formula & system & theory & remark & result \\
\hline
MoOI3 adsorbed on Mo(110) & - & optB88-vdW//rev-vdW-DF2 & the same calculation in rev-vdW-DF2 missed its lab check; some starts fell apart, so it may be short-lived & ΔE$_{ads}$ (negative for stable adsorption) -6.79 eV; formation energy referenced to solid Mo and gas-phase HI, H$_{2}$O and H$_{2}$ -7.86 eV \\
benzene adsorbed on α-cristobalite SiO2(101) with 4.9 single silanols per nm² & intact molecule, surface coverage 0.61 nm^-2 & RPBE-D3//r²SCAN+rVV10 & the same calculation in r2SCAN+rVV10 missed its lab check & binding energy to the surface (negative if bound) -0.52 eV \\
F(ads) on bare Ru(0001), atomic adsorption & adsorbate loading of 0.99 per nm² & rev-vdW-DF2 & the same calculation in r2SCAN+rVV10 missed its lab check & binding energy to the surface (negative if bound) -4.28 eV; E(adsorbate/surface) − E(surface) − ½E(F$_{2}$) -3.10 eV \\
AlMe2Cl adsorbed on amorphous HfO2 with 6.7 F per nm² & intact molecule, surface coverage 0.84 nm^-2 & ωB97M-V//r²SCAN+rVV10 & not checked against measurements; one small patch, and a learned potential made the glass; counts from the monomer, though the vapour can be largely dimers; the surface is metastable, as it has a lower form & binding energy to the surface (negative if bound) -2.09 eV \\
SiMe2(NMe2)2 adsorbed on hydroxylated hexagonal La2O3(0001), with 10.0 OH per nm² & coverage 0.83 per nm², intact & ωB97M-V//r²SCAN+rVV10 & not checked against measurements; one of several forms of this termination; the surface is metastable, as it has a lower form & binding energy to the surface (negative if bound) -0.97 eV \\
HCHO adsorbed on the clean Cu(111) surface & intact molecule, surface coverage 1.14 nm^-2 & r²SCAN+rVV10 & this method missed its lab check & binding energy to the surface (negative if bound) -0.55 eV \\
H$_{2}$/m-ZrO$_{2}$($\bar{1}$11) (clean surface) & intact molecule, surface coverage 0.75 nm^-2 & r²SCAN+rVV10 & - & binding energy to the surface (negative if bound) -0.19 eV \\
NiCp2 adsorbed on amorphous Al2O3 with 7.2 OH per nm² & coverage 0.90 per nm², intact & ωB97M-V//r²SCAN+rVV10 & not checked against measurements; one small patch, and a learned potential made the glass; the surface is metastable, as it has a lower form & binding energy to the surface (negative if bound) -0.92 eV \\
SiI$_{3}$CH$_{3}$–MoSi$_{2}$(110) adsorption system (tetragonal substrate, molybdenum/silicon surface termination) & - & rev-vdW-DF2 & this method missed its lab check & ΔE$_{ads}$ (negative for stable adsorption) -2.92 eV; energy of formation from CH$_{4}$(g), SiH$_{4}$(g), HI(g) and H$_{2}$(g) -4.88 eV \\
CpH adsorbed on Si-terminated CoSi2(111) & - & optB88-vdW//rev-vdW-DF2 & the same calculation in rev-vdW-DF2 missed its lab check & ΔE$_{ads}$ (negative for stable adsorption) -0.95 eV; formation energy referenced to gas-phase CH$_{4}$ and H$_{2}$ 5.02 eV \\
ZrCp(NMe2)3 adsorbed on Si(111), with one CH3 on each top Si atom & intact molecule, surface coverage 0.87 nm^-2 & RPBE-D3//r²SCAN+rVV10 & not checked against measurements & binding energy to the surface (negative if bound) -0.56 eV \\
cyclo[CH$_{2}$CH$_{2}$CH$_{2}$CH$_{2}$CH$_{2}$]* on Al/Co-terminated CoAl(110) & - & RPBE//rev-vdW-DF2 & the same calculation in rev-vdW-DF2 missed its lab check & ΔE$_{ads}$ (negative for stable adsorption) 0.34 eV; formation energy referenced to gas-phase CH$_{4}$ and H$_{2}$ 4.44 eV \\
HBr/C54-TiSi$_{2}$(111) (Si termination, Br precoverage 8.8 nm⁻²) & surface cell area 1.36 nm² & r²SCAN+rVV10//rev-vdW-DF2 & the same calculation in rev-vdW-DF2 missed its lab check on clean surfaces; the surface itself rearranges; an adsorbed state may be short-lived; the layer has a lower arrangement that the search missed; the search may have missed a lower arrangement of the layer; may include a further rebuilding of the surface; the layer is metastable & ΔE$_{ads}$ (negative for stable adsorption) -0.25 eV; adsorption energy difference from the bare surface (positive if weaker) 0.01 eV \\
HexSH adsorbed on bare Cu2O(111) & intact molecule, surface coverage 0.81 nm^-2 & r²SCAN+rVV10 in VASP & not checked against measurements & binding energy to the surface (negative if bound) -2.15 eV \\
AsH$_{3}$ on Si$_{0.5}$Ge$_{0.5}$(100)-(2×1):Cl, one Cl on every dimer atom & intact molecule, surface coverage 0.82 nm^-2 & rev-vdW-DF2//r²SCAN+rVV10 & not checked against measurements; one random arrangement of the alloy & binding energy to the surface (negative if bound) -0.14 eV \\
Rh(EtCp)(chd) adsorbed on Rh(111) precovered with 10.2 H per nm² & 1.57 nm² cell, chd: 1,3-cyclohexadiene & optB88-vdW//rev-vdW-DF2 & the same calculation in rev-vdW-DF2 missed its lab check on clean surfaces & ΔE$_{ads}$ (negative for stable adsorption) -1.38 eV; adsorption energy difference from the bare surface (positive if weaker) 0.14 eV \\